Computed values

At the r2SCAN level, NbFeRu2 (P4/mmm) shows a shear modulus μ of 105 GPa, an elastic modulus (E) of 274 GPa, a Poisson coefficient of 0.30, a crystal density of 9.98 g/cm3, a hydrostatic bulk modulus of 233 GPa and a universal elastic anisotropy index of 0.09.